Computed values

We ran transition-state theory on HSE06-D3(BJ)//r2SCAN+rVV10 on the etch step (*O)2(*S)SiF + H(g) → (*O)2SiHF + *S• (H• breaking the Si-S back bond, from the Si side; S in place of one of the site's O neighbours) on SiO₂(101) surface in the α-cristobalite phase with a silanol number of 4.9 OH/nm² (single silanols) (1.63 nm² slab model) (remark: this method missed its lab check on barriers; a lower path may exist; semilocal DFT tends to lower or remove radicals' barriers) and found that its log₁₀[r(1 Torr, 25 °C)/s⁻¹] for reaction from the gas phase (r per free site) is -4.5, its log₁₀[r(1 Torr, 250 °C)/s⁻¹] for reaction from the gas phase (r per free site) is -0.6 and its log₁₀[r(1 Torr, 600 °C)/s⁻¹] for reaction from the gas phase (r per free site) is 1.5.

We ran transition-state theory on HSE06-D3(BJ)//r2SCAN+rVV10 on the etch step (*Ge)(*GeH)GeF2 + H2O(g) → (*Ge)GeF2(OH) + *GeH2 (H2O breaking the Ge-Ge chain bond; once the site has reacted with 1 HF) on H-terminated Ge(110) (one H per surface Ge atom) (1.36 nm² slab model) (remark: r2SCAN+rVV10 missed its lab check on barriers) and found that its log₁₀[r(1 Torr, 25 °C)/s⁻¹] for reaction from the gas phase (r per free site) is -20.5, its log₁₀[r(1 Torr, 250 °C)/s⁻¹] for reaction from the gas phase (r per free site) is -10.9, its log₁₀[r(1 Torr, 600 °C)/s⁻¹] for reaction from the gas phase (r per free site) is -5.7, its log₁₀ of the surface reaction rate constant k (s⁻¹) from the adsorbed state at 25 °C is -14.3 and its log₁₀ of the surface reaction rate constant k (s⁻¹) from the adsorbed state at 250 °C is -3.4.

When the reaction AsH3(g) → AsH2* + H* (dissociative adsorption; AsH2 goes to the Si atom and H to the Ge atom) at the two atoms of one dimer (bare Si and bare Ge) on clean 2×1 surface of pseudomorphic Si₀.₅Ge₀.₅(001) with the Si in-plane lattice parameter (in-plane strain −2.0%) (lateral cell area of 2.36 nm²) is calculated with transition-state theory on RPBE//r2SCAN+rVV10 (remark: r2SCAN+rVV10 missed its lab check on barriers; one random arrangement of the alloy), the log10 of the gas-surface reaction rate in s⁻¹ per free site at a reactant gas pressure of 1 Torr and 400 °C is -0.6, the log10 of the gas-surface reaction rate in s⁻¹ per free site at a reactant gas pressure of 1 Torr and 600 °C is 0.1, the log10 of the gas-surface reaction rate in s⁻¹ per free site at a reactant gas pressure of 1 Torr and 800 °C is 0.6, the log10 of the gas-surface reaction rate in s⁻¹ per free site at a reactant gas pressure of 1 Torr and 1000 °C is 1.0, the log10 k (s⁻¹) for barrier crossing from the adsorbed state, 400 °C is 7.8 and the log10 k (s⁻¹) for barrier crossing from the adsorbed state, 600 °C is 8.8.